Simulation summary

Cu₂AlSe₃ (space group No. 9)
functional: r²SCAN
mean Bader basin volume (Cu): 14.7 Å³
mean Bader basin volume (Al): 6.5 Å³
mean Bader basin volume (Se): 30.5 Å³

CoPtP (space group No. 129)
functional: r²SCAN
mean Bader basin volume (Co): 9.4 Å³
mean Bader basin volume (Pt): 16.4 Å³
mean Bader basin volume (P): 11.8 Å³

Tl₂UO₂F₄ (space group No. 12)
functional: r2SCAN+rVV10
mean Bader basin volume (Tl): 26.7 Å³
mean Bader basin volume (U): 14.5 Å³
mean Bader basin volume (O): 15.2 Å³
mean Bader basin volume (F): 14.3 Å³

Ca₃PdAu₃ (space group No. 12)
functional: r²SCAN
mean Bader basin volume (Ca): 14.3 Å³
mean Bader basin volume (Pd): 24.5 Å³
mean Bader basin volume (Au): 32.6 Å³

CuIrS₂ (space group No. 1)
functional: r²SCAN
mean Bader basin volume (Cu): 14.4 Å³
mean Bader basin volume (Ir): 15.6 Å³
mean Bader basin volume (S): 18.5 Å³

Ba4Nb3VO12 (space group Im-3m)
functional: r2SCAN+U
mean Bader basin volume (Ba): 21.2 Å³
mean Bader basin volume (Nb): 9.3 Å³
mean Bader basin volume (V): 9.1 Å³
mean Bader basin volume (O): 12.6 Å³

WP₃O₉ (space group No. 9)
functional: r2SCAN+U
mean Bader basin volume (W): 13.8 Å³
mean Bader basin volume (P): 2.8 Å³
mean Bader basin volume (O): 16.3 Å³

C₈H₄Cl₁₂CuN₆ (space group No. 2)
functional: r2SCAN+rVV10
mean Bader basin volume (Cu): 11.4 Å³
mean Bader basin volume (C): 5.9 Å³
mean Bader basin volume (N): 15.0 Å³
mean Bader basin volume (H): 3.9 Å³
mean Bader basin volume (Cl): 28.8 Å³

Rb₂SiCl₆ (space group No. 225)
functional: r2SCAN+rVV10
mean Bader basin volume (Rb): 25.8 Å³
mean Bader basin volume (Si): 4.3 Å³
mean Bader basin volume (Cl): 28.9 Å³

SrNi3Zn2 (space group P6/mmm)
functional: r²SCAN
mean Bader basin volume (Sr): 17.2 Å³
mean Bader basin volume (Ni): 15.7 Å³
mean Bader basin volume (Zn): 13.9 Å³

Ag₃TeS (space group No. 2)
functional: r²SCAN
mean Bader basin volume (Ag): 19.5 Å³
mean Bader basin volume (Te): 31.9 Å³
mean Bader basin volume (S): 24.5 Å³

FePd₆Ag₃ (space group No. 11)
functional: r²SCAN
mean Bader basin volume (Fe): 10.5 Å³
mean Bader basin volume (Pd): 16.1 Å³
mean Bader basin volume (Ag): 15.6 Å³

AuNpI5 (space group C2/c)
functional: r2SCAN+rVV10
mean Bader basin volume (Au): 29.2 Å³
mean Bader basin volume (Np): 20.9 Å³
mean Bader basin volume (I): 47.3 Å³

TaPd₉Sb₂ (space group No. 123)
functional: r²SCAN
mean Bader basin volume (Ta): 12.8 Å³
mean Bader basin volume (Pd): 15.9 Å³
mean Bader basin volume (Sb): 18.0 Å³

LaZn₄ (space group No. 63)
functional: r²SCAN
mean Bader basin volume (La): 23.1 Å³
mean Bader basin volume (Zn): 18.4 Å³

CaPt₃Al₆ (space group No. 11)
functional: r²SCAN
mean Bader basin volume (Ca): 13.6 Å³
mean Bader basin volume (Pt): 37.5 Å³
mean Bader basin volume (Al): 8.2 Å³

Mg₂In₅Ga (space group No. 63)
functional: r²SCAN
mean Bader basin volume (Mg): 8.2 Å³
mean Bader basin volume (In): 28.8 Å³
mean Bader basin volume (Ga): 29.4 Å³

La4Co3In16 (space group P4/mmm)
functional: r²SCAN
mean Bader basin volume (La): 23.4 Å³
mean Bader basin volume (Co): 16.5 Å³
mean Bader basin volume (In): 25.4 Å³

PbIr₄S₈ (space group No. 5)
functional: r²SCAN
mean Bader basin volume (Pb): 25.3 Å³
mean Bader basin volume (Ir): 15.6 Å³
mean Bader basin volume (S): 18.5 Å³

tokyoite (Ba₂MnV₂O₈(OH))
functional: r2SCAN+U
mean Bader basin volume (Ba): 23.3 Å³
mean Bader basin volume (Mn): 7.9 Å³
mean Bader basin volume (V): 7.4 Å³
mean Bader basin volume (O): 14.9 Å³
mean Bader basin volume (H): 1.5 Å³

RbMnTiCl₆ (space group No. 15)
functional: r2SCAN+U+rVV10
mean Bader basin volume (Rb): 28.6 Å³
mean Bader basin volume (Mn): 11.2 Å³
mean Bader basin volume (Ti): 9.5 Å³
mean Bader basin volume (Cl): 31.9 Å³

Sr₂MgGa₄Al₃ (space group No. 115)
functional: r²SCAN
mean Bader basin volume (Sr): 19.7 Å³
mean Bader basin volume (Mg): 7.3 Å³
mean Bader basin volume (Ga): 31.0 Å³
mean Bader basin volume (Al): 15.8 Å³

K₃ZnBr₅ (space group No. 140)
functional: r2SCAN+rVV10
mean Bader basin volume (K): 21.8 Å³
mean Bader basin volume (Zn): 13.3 Å³
mean Bader basin volume (Br): 40.1 Å³

Sr₂GeS₈O₂₈ (space group No. 14)
functional: r²SCAN
mean Bader basin volume (Sr): 16.8 Å³
mean Bader basin volume (Ge): 5.8 Å³
mean Bader basin volume (S): 3.8 Å³
mean Bader basin volume (O): 16.0 Å³